{"compound": "ScCuTe2", "space_group": "No. 160", "method": "DFT-PBEsol", "remark": "doubtful: the cell is unstable against strain in DFT", "elastic tensor component C11 [GPa]": 61.69, "elastic tensor component C12 [GPa]": 49.71, "elastic tensor component C13 [GPa]": 32.10, "elastic tensor component C33 [GPa]": 72.51, "elastic tensor component C44 [GPa]": -28.37}
{"compound": "Sr2TeH2", "space_group": "No. 139", "method": "PET-MAD-S 1.6 (machine-learned potential)", "elastic tensor component C44 [GPa]": 22.04, "Poisson's ratio (Voigt–Reuss–Hill average)": 0.213, "speed of sound (longitudinal, polycrystalline) [km/s]": 4.012, "speed of sound (shear waves, polycrystal) [km/s]": 2.423, "Debye temperature from elastic wave velocities [K]": 282.6}
{"compound": "Ga2Ti2La", "space_group": "No. 139", "system": "lattice parameters set to LaSc2Ga2 values", "method": "PET-OMat-S (machine-learned potential)", "remark": "without LO-TO splitting", "highest Γ-point phonon frequency [cm^-1]": 195}
{"compound": "Cs2TiI2Br4", "space_group": "I4/mmm", "method": "DFT-r2SCAN", "E_form [eV per atom]": -1.7}
{"compound": "Mo3NbTi4N4", "space_group": "No. 107", "method": "HSEsol", "average volume per atom [Å^3/atom]": 12}
{"compound": "Pd3Se2", "space_group": "No. 155", "system": "under an applied pressure of 10 GPa", "method": "MGGAC", "near-Fermi-level density of states (DOS, window half-width ≈ 0.2 eV) [states/eV per atom]": 0.341}
{"compound": "Sn3AuBa", "space_group": "No. 107", "method": "vdW-DF3-opt2", "near-Fermi-level density of states (DOS, window half-width ≈ 0.4 eV) [states/eV per atom]": 0.322}
{"compound": "NbSi4C5", "space_group": "No. 44", "method": "PET-OMAD-S (machine-learned potential)", "bulk modulus B0 [GPa]": 202}
{"compound": "ScGa5InSb7", "space_group": "No. 160", "method": "HSE12s", "electron effective mass [m_0]": 0.07}
{"compound": "marshite (copper(I) iodide)", "system": "under an applied pressure of 1 GPa", "method": "DFT-PBEsol", "Voigt–Reuss–Hill shear modulus [GPa]": 16.45, "Young's modulus E in the Hill approximation [GPa]": 44.90, "elastic tensor component C11 [GPa]": 67.97, "elastic tensor component C12 [GPa]": 49.11, "elastic tensor component C44 [GPa]": 23.86, "measured": "CuI (sphalerite, F-43m) at ambient pressure: C11 = 45.1 GPa, C12 = 30.7 GPa, C44 = 18.2 GPa"}
{"compound": "CsSrSb2As2", "space_group": "Pm", "method": "DFT-PBEsol", "density [g/cc]": 5.318, "average nearest-neighbour interatomic distance [Å]": 2.921, "cell length a [Å]": 4.727, "lattice constant b [Å]": 4.004, "c-axis lattice parameter [Å]": 10.31, "conventional-cell β [degrees]": 100.9}
{"compound": "ScPtC2", "space_group": "P4/nmm", "method": "optB88-vdW", "average volume per atom [Å^3/atom]": 13}
{"compound": "CdSnSeTe", "space_group": "No. 99", "method": "PET-OMAD-S (machine-learned potential)", "average volume per atom [Å^3/atom]": 27}
{"compound": "AuTa3", "space_group": "No. 223", "system": "lattice parameters set to Hf3Au values", "method": "PET-OMat-S (machine-learned potential)", "lowest ω_opt(Γ) (< 0 if imaginary) [cm^-1]": 41.34}
{"compound": "MgLiRbSe2", "space_group": "No. 119", "method": "vdW-DF-cx", "lowest ω_opt(Γ) (< 0 if imaginary) [cm^-1]": 53.52}
{"compound": "MgTaCo2", "space_group": "P4/mmm", "system": "+1.6% biaxial strain in the (001) plane, other dimensions held", "method": "DFT (LDA)", "calculated band gap Eg [eV]": 0.0}